First-principles data

## cubic aluminum (Al) in Fm-3m, unsupported Ø 0.45 nm nanowire with [111] axial orientation, made, temperature 300 K, axial current flow, 7 atoms in the 1D unit cell
r2SCAN meta-GGA results
remark: not checked against measurements
ballistic conductance at E − E$_{F}$ = -0.2 eV: 1.96 G₀
ballistic conductance at E − E$_{F}$ = -0.1 eV: 2.00 G₀
ballistic conductance at E − E$_{F}$ = +0.1 eV: 2.33 G₀
ballistic conductance at E − E$_{F}$ = +0.2 eV: 3.02 G₀

## (O$_{2}$)_i in low-density a-InGaZnO$_{4}$ (ρ = 4.75 g cm⁻³), site: beside a void, form at q = 0: triplet O$_{2}$, metal bonds: none on the first O, Zn at 2.45 Å on the second O
r2SCAN meta-GGA results
remark: a learned potential made the glass; not checked against measurements, and a related check on crystals missed; one site in one model; includes a lasting rearrangement of the glass; in a larger cell the conduction band may take its electrons
(−/2−) defect level below the bottom of the conduction band: -0.19 eV

## initially bare Ge(100), with buckled dimers (p(2×2)), after adsorbing 3.1 Cl per nm², reaction Cl(g) → Cl(surface), 1.28 nm² cell
r2SCAN+rVV10 results
remark: this method missed its lab check on metals
mean energy change of the reaction on going from zero to this coverage: -3.57 eV

## the aqueous oxidation of the Ge-Ge bond of GeH2(OH)-GeH3 (a cluster model of germanium) by HO2⁻, 3 further explicit waters, etchant at 1 mol/L, one-step oxidation
r2SCAN-D4/SMD//B3LYP-D4 results
remark: this method missed its lab check
Gibbs free energy of the reactant complex relative to the separated reactants at 25 °C: 10.2 kJ mol⁻¹
Gibbs energy of the transition state relative to the separated reactants (2 Ge-O bonds form, Ge-Ge breaks, O-O breaks and H transfer, 25 °C): 40.3 kJ/mol
G$_{rel}$ of the product complex (25 °C, reference: infinitely separated reactants): -350.7 kJ mol⁻¹

## hydroxylated monoclinic ZrO$_{2}$(-111) (4.5 bridging OH per nm²) with adsorbed NO, intact molecule, surface coverage 0.75 nm^-2
HSE06-D3//r2SCAN+rVV10 results
remark: not checked against measurements
adsorption energy (negative if bound): -0.40 eV

## layer of atomic N on the Si-terminated C54-TiSi2(111) surface, axes a < b < c, 4.4 N atoms/nm²
r2SCAN+rVV10 on rescaled rev-vdW-DF2 geometries results
remark: the same calculation in rev-vdW-DF2 missed its lab check on pure metals; the clean surface is partly reconstructed
mean adsorption energy per N atom (N taken from gaseous NH3 minus 3/2 H2, negative if exothermic): -0.46 eV

## Si–N bond cleavage by F⁻ in the silicon nitride cluster model Si(NH$_{2}$)F$_{2}$-NHSiH$_{3}$ in aqueous solution, 3 extra explicit H2O, [etchant] = 1 M, associative pathway
r2SCAN-D4/SMD//B3LYP-D4 results
remark: this method missed its lab check; in ωB97M-V/SMD it lies below a neighboring minimum, so is no barrier from that side
TS5 Gibbs free energy w.r.t. reactants at infinite separation (H transfer, 25 °C): -10.1 kJ mol⁻¹

## monoclinic HZO (HfZrO$_{4}$) in Pc, $\mathrm{Pt_{Hf}}$, M$_{tot}$ = 1 μ_B at q = -3, M$_{tot}$ = 0 μ_B at q = -4
HISS results
remark: it has rearranged away from the named sites; one charge is never the lowest (negative U); one vibration describes it poorly; the host also self-traps holes; such values missed their lab check
free-to-bound emission linewidth at 0 K (hole capture in charge state -4): 0.42 eV